Calculated properties

isolated system of one neutral germanium atom and one neutral rubidium atom, spin-polarized (unrestricted), lowest state found by scalar-relativistic r2SCAN → expectation value of the total spin-squared operator S² at r = 1.3 Å 0.76, expectation value of the total spin-squared operator S² at r = 1.4 Å 0.76, expectation value of the total spin-squared operator S² at r = 1.5 Å 0.76, expectation value of the total spin-squared operator S² at r = 1.6 Å 0.76, expectation value of the total spin-squared operator S² at r = 1.8 Å 0.76, expectation value of the total spin-squared operator S² at r = 2 Å 0.76
antipolar orthorhombic (Pbca) ZrO2 with Ce on 12.5% of the cation sites, with the dopants clustered on neighbouring sites, fully relaxed Zr₂₈Ce₄O₆₄ supercell by DFT (LDA) → pseudocubic lattice parameter, shortest axis 5.045 Å, middle pseudocubic lattice parameter 5.085 Å, long-axis lattice parameter of the pseudocubic cell 5.239 Å
low-density amorphous InGaZnO₄ (4.75 g/cm³), O atom (bonded to 3 In and 1 Zn; 3.17 Å from the defect) at an O vacancy holding one H (charge +1; as H on metal; the missing O was bonded to 3 In; nearest metals In at 2.0 Å, In at 2.2 Å, In at 2.3 Å, Ga at 3.2 Å and Zn at 3.6 Å) by HSE06 on r2SCAN geometries (remark: such values missed their lab check; a learned potential made the glass) → NQCC C_Q for ¹⁷O 2.70 MHz
the reaction SiCl3CH3* → SiCl2CH3* + Cl* on Si-terminated TiSi(210) (axes b < c < a) by harmonic transition-state theory on optB88-vdW//rev-vdW-DF2 (remark: the same calculation in rev-vdW-DF2 missed its lab check on barriers) → log10(k1/s⁻¹), forward step, T = 200 °C 8.7, log10(k1/s⁻¹), forward step, T = 300 °C 9.3, log10(k1/s⁻¹), forward step, T = 400 °C 9.7, log10 of the backward rate constant in site⁻¹ s⁻¹ at 300 °C and unit coverages -2.9, log10 of the probability of reaction per surface impingement from the gas at 300 °C -1.1
fluorinated monoclinic HfO₂(1̄11) at a coverage of 18.3 F nm⁻², one impact of a neutral 5 eV H atom, incident along the normal, aimed at a point 0.1 Å from the highest Hf atom, on a line that passes 0.54 Å from F 1.8 Å above the top and 0.10 Å from Hf at the top, slab at 0 K, depths below the host's highest atom, negative above it by r2SCAN molecular dynamics (remark: one trajectory, not a mean) → nearest-neighbor distance dNN of the projectile at 0.3 fs 2.81 Å, nearest-neighbor distance dNN of the projectile at 2.3 fs 2.20 Å, nearest-neighbor distance dNN of the projectile at 4.4 fs 1.60 Å, nearest-neighbor distance dNN of the projectile at 6.6 fs 1.05 Å, nearest-neighbor distance dNN of the projectile at 8.4 fs 0.77 Å, nearest-neighbor distance dNN of the projectile at 9.3 fs 0.83 Å
CH3O adsorbed on Ni-terminated δ-Ni2Si(100) (axes b < a < c) by RPBE//rev-vdW-DF2 (remark: the same calculation in rev-vdW-DF2 missed its lab check) → formation energy w.r.t. CH₄(g) + H₂O(g) + H₂(g) 1.06 eV
AlN, phosphorus-on-aluminum substitution (PAl), neutral charge state by DFT-HSE06 → nearest-neighbor P–N distance (3 N atoms) 1.77 Å, radial force constant kr between P and each of its 3 nearest N neighbours 10.8 eV/Å², separation between phosphorus and its 4th closest neighboring nitrogen atom 2.79 Å, bond-stretching force constant k between P and its 4th closest N atom 1.1 eV/Å²
gaseous ZrCp(NMe2)2, name: (cyclopentadienyl)bis(dimethylamido)zirconium by PBE0-D3(BJ)//ωB97X-D3(BJ) (remark: not checked against measurements) → vertical IE 5.37 eV, adiabatic IP 5.21 eV
Ge-substituted wurtzite Zn₀.₆₇Mg₀.₃₃O (cation-site fraction 2.08%) with compensating cation vacancies (cation-site fraction 2.08%), relaxed lattice parameters and positions (zero stress), one Zn₃₀Mg₁₆GeO₄₈ SQS, no configurational averaging by HSE06 on r2SCAN+rVV10 geometries (remark: this method missed its lab check) → calculated VBM–CBM gap (counting any defect levels) 2.89 eV
pristine (010) facet of β-phase Ga₂O₃, surface Ga atom (bonded to 3 O, and to C of the adsorbate; 0.1 Å below the adsorbate-free surface's top heavy atom) beside reacted hexafluoroacetylacetone (enol) (split into C5HF6O2 (on Ga and O) and H (on O)), coverage 0.73 × 10¹⁴ cm⁻² by r2SCAN on r2SCAN+rVV10 geometries (remark: the surface is metastable, as it has a lower form; other products may be lower) → ground-state partial charge on Ga from Bader analysis 1.74 e, Bader charge on Ga in the core-hole state, including the charge of the hole 2.06 e
Cu at the Ir(111)/α-quartz SiO₂(0001) coincidence interface with O-terminated SiO₂, 1 solute per 0.83 nm², 13:4 surface unit cell match, twist angle 13.9°, SiO₂ strain -0.4% and -0.4% by DFT-r2SCAN (remark: not checked against measurements; an idealized interface, with no sites tried inside the SiO2; the partner has distorted) → E_seg,min (from a bulk Ir substitutional site, negative if bound) -0.94 eV
the aqueous equilibrium [NbO(OH)(H2O)4]²⁺ ⇌ [NbO(OH)2(H2O)3]⁺ + H⁺ by ωB97M-V/SMD//B3LYP-D4 with 12 explicit outer waters plus a DLPNO-CCSD(T) correction found without them (remark: the same calculation in ωB97M-V/SMD missed its lab check; the method's mean absolute error on like measurements is 1.9 log units) → pK_a at 25 °C 1.0
amorphous indium gallium zinc oxide with an atomic ratio of In:Ga:Zn = 10:1:1, O atom (bonded to 3 In; 3.30 Å from the defect) at an O vacancy holding two H (charge 0; as two H on metals; the missing O was bonded to 3 In and 1 Zn; nearest metals In at 2.1 Å, In at 2.2 Å, Zn at 2.3 Å, In at 3.1 Å and In at 3.2 Å) by HSE06 on r2SCAN geometries (remark: such values missed their lab check; a learned potential made the glass) → NQCC C_Q for ¹⁷O -2.98 MHz
Si(111) whose top-layer Si atoms each carry one H, etch step (*Si)SiH(OH)2 → *SiH + Si(OH)2(g) (Si(OH)2 leaving), 1.15 nm² surface cell by RPBE//r2SCAN+rVV10 (remark: not checked against measurements) → ΔE_rxn (to adsorbed products) 1.15 eV
amorphous Al₂O₃ film surface with an areal OH density of 7.2/nm², reaction C6H6O3P* + H* → C6H6 + HO3P* at a full inhibitor layer of phenylphosphonic acid (bound by PhPO3H2 + OH* → PC6H6O3* + H2O; 3.6 per nm²), 1.11 nm² supercell by r2SCAN+rVV10 (remark: this method missed its lab check on layers' densities and losses; one patch of a glass that a learned potential made; the slab has a lower form) → reaction energy to the adsorbed products -0.32 eV, energy change of reaction, with the gaseous product released from the surface 0.21 eV, E_des of the gaseous product 0.54 eV
SiO₂(101) surface in the α-cristobalite phase with a silanol number of 4.9 OH/nm² (single silanols), etch step (*O)3Si(SH) + HF(g) + H2O(g) → (*O)2SiF(SH) + *OH + H2O(g) (HF breaking the Si-O back bond, with H2O as the proton's relay), 1.63 nm² surface cell by transition-state theory on rev-vdW-DF2//r2SCAN+rVV10 (remark: r2SCAN+rVV10 missed its lab check on barriers; the products lie above the transition state) → log10 of the forward rate constant (s⁻¹) at 25 °C, starting from the adsorbed reactant -13.9, log10 of the forward rate constant (s⁻¹) at 250 °C, starting from the adsorbed reactant -2.4, log10 of the forward rate constant (s⁻¹) at 600 °C, starting from the adsorbed reactant 3.8